DFT results

HSE06 on r2SCAN geometries predicts that the 96 O atoms in amorphous InGaZnO4 of low density (4.75 g/cm³) (defect-free, quenched sample 1) (remark: such values missed their lab check; a learned potential made the glass) has a mean absolute C_Q(¹⁷O) (all sites) of 4.43 MHz, a site-averaged magnitude of the ¹⁷O NMR quadrupolar coupling C_Q (71 sites with 3 metal atoms in the first coordination shell) of 4.95 MHz and a site-averaged magnitude of the ¹⁷O NMR quadrupolar coupling C_Q (25 sites with 4 metal atoms in the first coordination shell) of 2.97 MHz.